DFT results

Ge5 Te6 in C2/m, #12, (010) facet
functional: r2SCAN
surface energy: 0.15 J/m2

thortveitite-type Sc2Ge2O7 in C2/m, (110) surface
functional: r²SCAN+rVV10
semi-local DFT electron affinity (EA): 2.92 eV
IE (semilocal DFT): 8.02 eV

AgMg2AlSe4 in Pmn21
functional: r²SCAN+rVV10
density ρ: 4.11 g/cc
E_hull (compound itself excluded from the hull): 10 meV atom⁻¹
cohesive energy: 3.75 eV atom⁻¹

TaBe8Sn7As16 in I-4, (102) surface
functional: r2SCAN
surface energy: 0.80 J/m2